| crystal | case | method | remark | result |
|---|---|---|---|---|
| amorphous InGaZnO_x (In/Ga/Zn molar ratio 3/2/1) | Zn atom (bonded to 5 O at 2.00 to 2.28 Å), defect-free, quenched sample 5 | r²SCAN with semicore states | such values missed their lab check; a learned potential made the glass | ⁶⁷Zn NMR quadrupolar coupling parameter C_Q 23.6 MHz |
| amorphous InGaZnO_x (In/Ga/Zn molar ratio 1/4/1) | Zn atom (bonded to 4 O; 2.56 Å from the defect) at an O vacancy holding two H (charge +2; as one H on metal and a hydroxyl; the missing O was bonded to 2 Ga and 1 Zn; nearest metals Ga at 1.8 Å, Ga at 1.9 Å, Zn at 2.6 Å, Ga at 2.9 Å and Ga at 3.7 Å) | DFT-r2SCAN | such values missed their lab check; a learned potential made the glass | ⁶⁷Zn NMR quadrupolar coupling parameter C_Q 26.2 MHz; quadrupolar asymmetry parameter η_Q 0.53 |
| a-GaZnO (Ga:Zn = 1:1) | Zn atom (bonded to 4 O; 3.32 Å from the defect) at interstitial H (charge -1; as H on metal; nearest metals Ga at 1.6 Å, Zn at 2.1 Å, Ga at 2.9 Å, Zn at 3.0 Å and Zn at 3.3 Å) | LAK on r²SCAN geometries | such values missed their lab check; a learned potential made the glass; usually not the lowest form at this charge | ⁶⁷Zn NMR quadrupolar coupling parameter C_Q 9.4 MHz |
| amorphous InGaZnO_x (In/Ga/Zn molar ratio 1/1/4) | Zn atom (bonded to 4 O at 1.99 to 2.01 Å), defect-free, quenched sample 5 | LAK on r²SCAN geometries | such values missed their lab check; a learned potential made the glass | ⁶⁷Zn NMR quadrupolar coupling parameter C_Q -15.6 MHz |
| a-InZnO (In:Zn = 2:1) | Zn atom (bonded to 3 O; to 4 O without the defect; 2.40 Å from the defect) at an O vacancy with one H 2.8 Å away (charge -1; as H on metal; the missing O was bonded to 3 In; the metals nearest to the vacant site are In at 1.4 Å, Zn at 2.0 Å, Zn at 2.4 Å, In at 2.5 Å and Zn at 3.2 Å) | DFT-r2SCAN | such values missed their lab check; a learned potential made the glass; the structure isn't a minimum in HSE06; it may ionize in a larger cell; metals trap two of the electrons, and in HSE06 such forms are almost never as stable as charge +1 | ⁶⁷Zn NMR quadrupolar coupling parameter C_Q 40.4 MHz; quadrupolar asymmetry parameter η_Q 0.70 |
| a-GaZnO (Ga:Zn = 1:5) | Zn atom (bonded to 4 O at 1.92 to 1.98 Å), defect-free, quenched sample 7 | r²SCAN with semicore states | such values missed their lab check; a learned potential made the glass | ⁶⁷Zn NMR quadrupolar coupling parameter C_Q -17.7 MHz |
| a-InZnO (In:Zn = 1:2) | Zn atom (bonded to 4 O; 3.06 Å from the defect) at an O vacancy (charge 0; the missing O was bonded to 2 In and 2 Zn; nearest metals In at 1.8 Å, Zn at 1.8 Å, Zn at 2.5 Å, In at 2.7 Å and Zn at 3.1 Å) | LAK on r²SCAN geometries | such values missed their lab check; a learned potential made the glass; the sign means little, as η is near 1 | ⁶⁷Zn NMR quadrupolar coupling parameter C_Q -16.3 MHz |
| amorphous In-Ga-Zn oxide (In:Ga:Zn = 1:3:6) | Zn atom (bonded to 4 O; 2.59 Å from the defect) at interstitial H (charge +1; as a hydroxyl; nearest metals Zn at 2.5 Å, Zn at 2.5 Å, Zn at 2.6 Å, Ga at 3.1 Å and In at 3.6 Å) | LAK on r²SCAN geometries | such values missed their lab check; a learned potential made the glass; includes a lasting rearrangement of the glass | ⁶⁷Zn NMR quadrupolar coupling parameter C_Q 15.3 MHz |
| amorphous InGaZnO_x (In/Ga/Zn molar ratio 5/1/6) | Zn atom (bonded to 4 O; to 5 O without the defect; 2.78 Å from the defect) at an O vacancy holding one H (charge -1; as H on metal; the missing O was bonded to 3 In and 1 Zn; nearest metals Zn at 1.7 Å, In at 1.9 Å, In at 2.7 Å, Zn at 3.1 Å and In at 3.2 Å) | DFT-r2SCAN | such values missed their lab check; a learned potential made the glass; metals trap two of the electrons, and in HSE06 such forms are almost never as stable as charge +1 | ⁶⁷Zn NMR quadrupolar coupling parameter C_Q 49.1 MHz; quadrupolar asymmetry parameter η_Q 0.68 |
| InGaZnO₄ in a low-density amorphous state at 5.53 g/cm³ | Zn atom (neighbours O at 1.87, 1.94, 2.09 and 2.10 Å; nearest metal Zn at 2.85 Å; 2.52 Å from the defect) at interstitial H (charge +1; as a hydroxyl; nearest metals Ga at 2.3 Å, Zn at 2.4 Å, Zn at 2.5 Å, Zn at 2.5 Å and Ga at 2.9 Å) | DFT-r2SCAN | such values missed their lab check; a learned potential made the glass | ⁶⁷Zn NMR quadrupolar coupling parameter C_Q -35.6 MHz; quadrupolar asymmetry parameter η_Q 0.40 |
| a-GaZnO (Ga:Zn = 1:2) | Zn atom (bonded to 3 O and 1 H; to 4 O without the defect; 1.75 Å from the defect) at interstitial H (charge -1; as H on metal; nearest metals Zn at 1.6 Å, Zn at 1.8 Å, Ga at 3.2 Å, Ga at 3.4 Å and Zn at 3.5 Å) | LAK on r²SCAN geometries | such values missed their lab check; a learned potential made the glass; usually not the lowest form at this charge; includes a lasting rearrangement of the glass | ⁶⁷Zn NMR quadrupolar coupling parameter C_Q 45.2 MHz |
| amorphous InGaZnO_x (In/Ga/Zn molar ratio 4/1/1) | Zn atom (bonded to 4 O; 2.74 Å from the defect) at an O vacancy (charge +2; the missing O was bonded to 3 In and 1 Ga; nearest metals Ga at 2.3 Å, In at 2.6 Å, In at 2.6 Å, In at 2.6 Å and Zn at 2.7 Å) | DFT-r2SCAN | such values missed their lab check; a learned potential made the glass | ⁶⁷Zn NMR quadrupolar coupling parameter C_Q -13.8 MHz; quadrupolar asymmetry parameter η_Q 0.54 |
| amorphous InGaZnO_x (In/Ga/Zn molar ratio 2/1/3) | Zn atom (bonded to 4 O; 3.18 Å from the defect) at an O vacancy (charge 0; the missing O was bonded to 2 In, 1 Ga and 1 Zn; nearest metals In at 2.3 Å, In at 2.4 Å, Zn at 2.5 Å, Ga at 3.0 Å and Zn at 3.2 Å) | HSE06 on r²SCAN geometries | such values missed their lab check; a learned potential made the glass | ⁶⁷Zn NMR quadrupolar coupling parameter C_Q -17.7 MHz |
| amorphous Ga-Zn oxide (Ga:Zn = 2:1) | Zn atom (bonded to 4 O; 1.76 Å from the defect) at an O vacancy (charge +2; the missing O was bonded to 2 Ga and 1 Zn; nearest metals Zn at 1.8 Å, Ga at 2.1 Å, Ga at 2.6 Å, Zn at 3.0 Å and Ga at 3.3 Å) | LAK on r²SCAN geometries | such values missed their lab check; a learned potential made the glass; the sign means little, as η is near 1 | ⁶⁷Zn NMR quadrupolar coupling parameter C_Q 12.2 MHz |
| amorphous InGaZnO_x (In/Ga/Zn molar ratio 3/1/1) | Zn atom (bonded to 4 O; 2.86 Å from the defect) at interstitial H (charge -1; as H on metal; nearest metals In at 1.9 Å, In at 2.2 Å, Ga at 2.8 Å, Zn at 2.9 Å and In at 2.9 Å) | HSE06 on r²SCAN geometries | such values missed their lab check; a learned potential made the glass; usually not the lowest form at this charge | ⁶⁷Zn NMR quadrupolar coupling parameter C_Q -16.8 MHz |
| amorphous InGaZnO_x (In/Ga/Zn molar ratio 2/1/2) | Zn atom (bonded to 5 O; to 4 O without the defect; 2.69 Å from the defect) at interstitial H (charge -1; as a hydroxyl; nearest metals In at 2.7 Å, Zn at 2.7 Å, Zn at 2.7 Å, Ga at 2.9 Å and Zn at 3.0 Å) | HSE06 on r²SCAN geometries | such values missed their lab check; a learned potential made the glass; metals trap two of the electrons, and in HSE06 such forms are almost never as stable as charge +1; includes a lasting rearrangement of the glass | ⁶⁷Zn NMR quadrupolar coupling parameter C_Q -19.0 MHz |
| amorphous InGaZnO_x (In/Ga/Zn molar ratio 1/3/2) | Zn atom (bonded to 3 O; 3.23 Å from the defect) at interstitial H (charge -1; as a hydroxyl; nearest metals Ga at 2.4 Å, Ga at 2.7 Å, Ga at 2.7 Å, Zn at 2.7 Å and Zn at 2.7 Å) | DFT-r2SCAN | such values missed their lab check; a learned potential made the glass; metals trap two of the electrons, and in HSE06 such forms are almost never as stable as charge +1; includes a lasting rearrangement of the glass | ⁶⁷Zn NMR quadrupolar coupling parameter C_Q 49.2 MHz; quadrupolar asymmetry parameter η_Q 0.70 |
| amorphous InGaZnO_x (In/Ga/Zn molar ratio 3/1/2) | Zn atom (neighbours O at 1.95, 1.95 and 2.03 Å; H at 1.66 Å; nearest metal Ga at 2.90 Å; 1.66 Å from the defect) at an O vacancy holding two H (charge 0; as two H on metals; the missing O was bonded to 1 In and 2 Zn; nearest metals Zn at 2.0 Å, In at 2.0 Å, Zn at 2.3 Å, In at 3.2 Å and Ga at 3.5 Å) | DFT-r2SCAN | such values missed their lab check; a learned potential made the glass | ⁶⁷Zn NMR quadrupolar coupling parameter C_Q 10.6 MHz; quadrupolar asymmetry parameter η_Q 0.70 |
| amorphous InGaZnO_x (In/Ga/Zn molar ratio 5/1/3) | Zn atom (bonded to 4 O; 3.88 Å from the defect) at interstitial H (charge -1; as a hydroxyl; nearest metals Zn at 2.3 Å, In at 2.6 Å, Ga at 2.8 Å, In at 2.9 Å and Zn at 3.0 Å) | HSE06 on r²SCAN geometries | such values missed their lab check; a learned potential made the glass; it may ionize in a larger cell; metals trap two of the electrons, and in HSE06 such forms are almost never as stable as charge +1; the sign means little, as η is near 1 | ⁶⁷Zn NMR quadrupolar coupling parameter C_Q -22.0 MHz |
| a-InZnO (In:Zn = 1:1) | Zn atom (bonded to 4 O at 1.93 to 2.08 Å), defect-free, quenched sample 7 | r²SCAN with semicore states | such values missed their lab check; a learned potential made the glass | ⁶⁷Zn NMR quadrupolar coupling parameter C_Q 22.1 MHz |
| amorphous In-Zn oxide (In:Zn = 1:5) | Zn atom (bonded to 4 O; 3.69 Å from the defect) at an O vacancy holding one H (charge +1; as H on metal; the missing O was bonded to 1 In and 3 Zn; nearest metals Zn at 2.0 Å, Zn at 2.2 Å, In at 2.6 Å, Zn at 2.7 Å and Zn at 3.2 Å) | LAK on r²SCAN geometries | such values missed their lab check; a learned potential made the glass | ⁶⁷Zn NMR quadrupolar coupling parameter C_Q 19.9 MHz |
| amorphous In-Ga-Zn oxide (In:Ga:Zn = 1:1:2) | Zn atom (bonded to 4 O at 1.94 to 1.97 Å), defect-free, quenched sample 7 | r²SCAN with semicore states | such values missed their lab check; a learned potential made the glass; the sign means little, as η is near 1 | ⁶⁷Zn NMR quadrupolar coupling parameter C_Q 17.5 MHz |
| a-GaZnO (Ga:Zn = 5:1) | Zn atom (bonded to 4 O; 3.31 Å from the defect) at interstitial H (charge +1; as a hydroxyl; nearest metals Ga at 2.4 Å, Ga at 2.5 Å, Ga at 2.9 Å, Ga at 3.1 Å and Zn at 3.3 Å) | DFT-r2SCAN | such values missed their lab check; a learned potential made the glass | ⁶⁷Zn NMR quadrupolar coupling parameter C_Q -24.8 MHz; quadrupolar asymmetry parameter η_Q 0.36 |
| a-InZnO (In:Zn = 1:3) | Zn atom (bonded to 5 O; 3.00 Å from the defect) at an O vacancy holding one H (charge +1; as H on metal; the missing O was bonded to 1 In and 3 Zn; nearest metals In at 1.8 Å, Zn at 2.1 Å, Zn at 2.2 Å, Zn at 2.2 Å and In at 3.3 Å) | DFT-r2SCAN | such values missed their lab check; a learned potential made the glass | ⁶⁷Zn NMR quadrupolar coupling parameter C_Q -14.9 MHz; quadrupolar asymmetry parameter η_Q 0.65 |